According to DFT (PBEsol), B2PAs (P-4m2) (external pressure of 8 GPa) has a computed smallest direct gap of 1.178 eV.
According to PET-OMAD-S (machine-learned potential), Ba3Sr3As4P2 (P-62m) has a formation energy of -1.05 eV/atom.
At the DFT (r2SCAN) level, CaF2-type PtAl2 (ε = +2.4% along [111], all other strain components zero) (remark: without LO-TO splitting) shows a highest zone-center phonon frequency of 284 cm-1.
According to DFT (r2SCAN), Cu3TaS3Te (R3m) (remark: without LO-TO splitting) has a highest zone-center phonon frequency of 417 cm-1.
According to HSE12s, Co2NbSi2 (I4/mmm) (constrained to the Co2HfSi2 lattice) has a density of states within about 0.2 eV of the Fermi level of 0.367 states/eV per atom.
According to DFT (PBEsol), Li2GeSe3 (Imm2) has a mean electron effective mass of 0.33 m_e.
According to DFT (PBEsol), Ta2VFe2Co (C2/m) has a bulk modulus of 256 GPa.
At the DFT (r2SCAN) level, CaLiSn (I4/mmm) shows a formation energy of -0.53 eV/atom.
At the DFT (PBEsol) level, ordered Zn0.5Cd0.25Hg0.25S0.75Se0.25 (Pm) (+1.2% equibiaxial strain in (001)) shows an energy relative to the unstrained cell of 1.996 meV/atom and a mean in-plane stress, positive in tension of 1.172 GPa.
At the r2SCAN+D3(BJ) level, Na2CuRhCl6 (R3) shows a volume of 21.8 Å³/atom.
At the r2SCAN+rVV10 level, ordered Hf0.5Zr1.5SnN (P3m1) shows a density of states within about 0.2 eV of the Fermi level of 0.408 states/eV per atom.
At the DFT (r2SCAN) level, Sr2MnSnO6 (I4/m) (-2.4% equibiaxial strain in (001)) (remark: without LO-TO splitting) shows a highest zone-center phonon frequency of 816 cm-1.
According to PET-OMat-S (machine-learned potential), Mg2CuGaSe4 (I-42m) (uniaxial strain ε = +1.6% along [110]) has an energy relative to the unstrained cell of 1.176 meV/atom and a uniaxial stress, positive in tension of 0.925 GPa.
According to DFT (r2SCAN), Rb4Li2BiSb (Amm2) (+3% uniaxial strain along [001]) has a volume of 41.1 Å³/atom.
At the r2SCAN-L level, CaGa2As2 (R-3m) shows a formation energy of -0.73 eV/atom.
According to DFT (r2SCAN), YRu2In2C (P4/mmm) has a formation energy of -0.19 eV/atom.